First-principles data

[LAK on r2SCAN geometries] low-density a-InGaZnO4 (ρ = 5.24 g/cm³), O atom (bonded to 2 Ga and 1 Zn; 3.70 Å from the defect) at interstitial H (charge -1; as a hydroxyl; nearest metals Ga at 2.5 Å, In at 2.6 Å, Zn at 2.8 Å, In at 3.0 Å and In at 3.1 Å) (remark: such values missed their lab check; a learned potential made the glass; metals trap two of the electrons, and in HSE06 such forms are almost never as stable as charge +1): ¹⁷O quadrupole coupling constant (C_Q) = 4.64 MHz